Calculated properties

With r2SCAN+rVV10 shifted to the HSE06 gap, we obtain for La5C2I9 [P-1] a long-wavelength limit of the optical refractive index n∞ of 2.40, a high-frequency dielectric constant of 5.75, an optical constant n at 589 nm of 2.80, a birefringence in the long-wavelength limit of 0.192, a birefringence at a wavelength of 589 nm of 0.553 and an E_onset (direct absorption, α = 1/μm) of 2.09 eV. With r2SCAN shifted to the HSE06 gap, we obtain for Na2Al2O(BO3)2 [P-31c] a long-wavelength limit of the optical refractive index n∞ of 1.53, a high-frequency dielectric constant of 2.34, an optical constant n at 589 nm of 1.54, a birefringence in the long-wavelength limit of 0.054, a birefringence at a wavelength of 589 nm of 0.056 and an Abbe number Vd of 68. Calculations on C5H5AgClN3O3 [P2_12_12] with r2SCAN+rVV10 shifted to the HSE06 gap yield a long-wavelength limit of the optical refractive index n∞ of 1.79, a high-frequency dielectric constant of 3.20, an optical constant n at 589 nm of 1.84, a birefringence in the long-wavelength limit of 0.136, a birefringence at a wavelength of 589 nm of 0.159 and an Abbe number Vd of 21. Calculations on Cs2Rb4Zn2O5 [C2/m] with r2SCAN shifted to the HSE06 gap yield a long-wavelength limit of the optical refractive index n∞ of 1.78, a high-frequency dielectric constant of 3.16, an optical constant n at 589 nm of 1.83, a birefringence in the long-wavelength limit of 0.063, a birefringence at a wavelength of 589 nm of 0.089 and an Abbe number Vd of 17. Calculations on Sr8AgBi5 [I-4] with r2SCAN shifted to the HSE06 gap with spin–orbit coupling yield a long-wavelength limit of the optical refractive index n∞ of 3.56, a high-frequency dielectric constant of 12.7, an optical constant n at 589 nm of 3.48, a birefringence in the long-wavelength limit of 0.176, a birefringence at a wavelength of 589 nm of 0.173 and an E_onset (direct absorption, α = 1/μm) of 0.96 eV. With r2SCAN+rVV10 shifted to the HSE06 gap, we obtain for CsCuICl6 [P1] a long-wavelength limit of the optical refractive index n∞ of 1.95, a high-frequency dielectric constant of 3.82, an optical constant n at 589 nm of 2.05, a birefringence in the long-wavelength limit of 0.476, a birefringence at a wavelength of 589 nm of 0.575 and an Abbe number Vd of 9.7. With r2SCAN shifted to the HSE06 gap, we obtain for CuTiF6 (copper(II) hexafluorotitanate) [P-1] a long-wavelength limit of the optical refractive index n∞ of 1.56, a high-frequency dielectric constant of 2.45, an optical constant n at 589 nm of 1.58, a birefringence in the long-wavelength limit of 0.050, a birefringence at a wavelength of 589 nm of 0.053 and an Abbe number Vd of 52. With r2SCAN+rVV10 shifted to the HSE06 gap, we obtain for Ba6RhN2Cl3 [C2/m] a long-wavelength limit of the optical refractive index n∞ of 2.56, a high-frequency dielectric constant of 6.55, an optical constant n at 589 nm of 3.19, a birefringence in the long-wavelength limit of 0.151, a birefringence at a wavelength of 589 nm of 0.307 and an E_onset (direct absorption, α = 1/μm) of 1.96 eV. Calculations on CdSb2S3Br2 [C2/m] with r2SCAN+rVV10 shifted to the HSE06 gap yield a long-wavelength limit of the optical refractive index n∞ of 2.78, a high-frequency dielectric constant of 7.71, an optical constant n at 589 nm of 3.16, a birefringence in the long-wavelength limit of 0.488, a birefringence at a wavelength of 589 nm of 0.759 and an E_onset (direct absorption, α = 1/μm) of 2.22 eV. With r2SCAN shifted to the HSE06 gap, we obtain for Fe3VSe4 [P-4] a long-wavelength limit of the optical refractive index n∞ of 3.08, a high-frequency dielectric constant of 9.47, an optical constant n at 589 nm of 4.15, a birefringence in the long-wavelength limit of 0.004, a birefringence at a wavelength of 589 nm of 0.357 and an E_onset (direct absorption, α = 1/μm) of 1.68 eV. Calculations on RbKI2 [R-3m] with r2SCAN+rVV10 shifted to the HSE06 gap yield a long-wavelength limit of the optical refractive index n∞ of 1.71, a high-frequency dielectric constant of 2.93, an optical constant n at 589 nm of 1.75, a birefringence in the long-wavelength limit of 0.001, a birefringence at a wavelength of 589 nm of 0.001 and an Abbe number Vd of 27. Calculations on Tl2CdSnS4 [I-42m] with r2SCAN+rVV10 shifted to the HSE06 gap yield a long-wavelength limit of the optical refractive index n∞ of 2.70, a high-frequency dielectric constant of 7.29, an optical constant n at 589 nm of 2.97, a birefringence in the long-wavelength limit of 0.133, a birefringence at a wavelength of 589 nm of 0.116 and an E_onset (direct absorption, α = 1/μm) of 2.76 eV. Calculations on MgBeTe2 [P-4m2] with r2SCAN+rVV10 shifted to the HSE06 gap yield a long-wavelength limit of the optical refractive index n∞ of 2.45, a high-frequency dielectric constant of 5.98, an optical constant n at 589 nm of 2.59, a birefringence in the long-wavelength limit of 0.013, a birefringence at a wavelength of 589 nm of 0.014 and an Abbe number Vd of 13. With r2SCAN+rVV10 shifted to the HSE06 gap, we obtain for Cs2NiFeS4 [Fddd] a long-wavelength limit of the optical refractive index n∞ of 2.49, a high-frequency dielectric constant of 6.21, an optical constant n at 589 nm of 2.53, a birefringence in the long-wavelength limit of 0.713, a birefringence at a wavelength of 589 nm of 0.397 and an E_onset (direct absorption, α = 1/μm) of 1.65 eV. With r2SCAN shifted to the HSE06 gap with spin–orbit coupling, we obtain for RbPb2LaCl8 [Pmmm] a long-wavelength limit of the optical refractive index n∞ of 1.95, a high-frequency dielectric constant of 3.82, an optical constant n at 589 nm of 2.02, a birefringence in the long-wavelength limit of 0.012, a birefringence at a wavelength of 589 nm of 0.012 and an Abbe number Vd of 20. Calculations on MnInAlSe4 [I-4] with r2SCAN+rVV10 shifted to the HSE06 gap yield a long-wavelength limit of the optical refractive index n∞ of 2.43, a high-frequency dielectric constant of 5.91, an optical constant n at 589 nm of 2.61, a birefringence in the long-wavelength limit of 0.011, a birefringence at a wavelength of 589 nm of 0.020 and an E_onset (direct absorption, α = 1/μm) of 2.67 eV.